[r2SCAN] zinc-blende CuBr: bulk modulus B = 50 GPa; vs experiment: bulk modulus 39 GPa (zincblende)
[r2SCAN] NdAlGe (I41md): bulk modulus B = 83 GPa
[r2SCAN] TiZn₂Ge (P4/mmm): bulk modulus B = 118 GPa
[r2SCAN] Al₁₅Sn₈WO₃₂ (P1): bulk modulus B = 55 GPa
[r2SCAN+rVV10] Rb₄Zn₃F₁₀ (I4/mmm): bulk modulus B = 68 GPa
[r2SCAN] TaNi₆Al (P6₃/mmc): bulk modulus B = 227 GPa
[r2SCAN+rVV10] La2InTe (Cmcm): bulk modulus B = 56 GPa
[r2SCAN+rVV10] CdClF (R3̄m): bulk modulus B = 32 GPa
[r2SCAN+rVV10] Al₂IrO₆ (P4₂/mnm): bulk modulus B = 249 GPa
[r2SCAN] Pt₂MnAl (I4/mmm): bulk modulus B = 197 GPa
[r2SCAN] MgAuSb (F4̄3m): bulk modulus B = 79 GPa
[r2SCAN+rVV10] BeZnSn₂As₄ (I4̄): bulk modulus B = 67 GPa
[r2SCAN] V₃Zn (Pm3̄n): bulk modulus B = 133 GPa
[r2SCAN] YPd3Ga2 (P63/mmc): bulk modulus B = 127 GPa
[r2SCAN] LaAu (Cmcm): bulk modulus B = 70 GPa
[r2SCAN] BaMg₂N₂ (P3̄m1): bulk modulus B = 92 GPa
[r2SCAN] Nb₄W₂Mo₃ (I4/mmm): bulk modulus B = 239 GPa
[r2SCAN] BaMnCuAs₂ (I4̄m2): bulk modulus B = 58 GPa
[r2SCAN+rVV10] MgCuIn (F4̄3m): bulk modulus B = 67 GPa
[r2SCAN+rVV10] In2GaP3 (I-4m2): bulk modulus B = 76 GPa
[r2SCAN] V₂Mo₂O₁₁ (R3̄m): bulk modulus B = 58 GPa
[r2SCAN+rVV10] Er₅Tl₃ (I4/mcm): bulk modulus B = 65 GPa
[r2SCAN] B2 CaCd (Pm3̄m): bulk modulus B = 35 GPa
[r2SCAN+U] SrNi₂V₂O₈ (I4₁cd): bulk modulus B = 99 GPa
[r2SCAN+rVV10] GeSi₃ (P4̄m2): bulk modulus B = 93 GPa
[r2SCAN] ThZr₂Fe₉ (R3̄m): bulk modulus B = 137 GPa
[r2SCAN+U+rVV10] KGdCuO3 (P21/m): bulk modulus B = 90 GPa
[r2SCAN] NaCd₄As₃ (R3̄m): bulk modulus B = 41 GPa
[r2SCAN] BaGa(BO₃)F₂ (P6₃/m): bulk modulus B = 78 GPa
[r2SCAN+rVV10] Mg₃Se₂S (P3̄m1): bulk modulus B = 72 GPa
[r2SCAN] TiV₃C (Pnma): bulk modulus B = 202 GPa
[r2SCAN] La₄Au₂O (Cmce): bulk modulus B = 68 GPa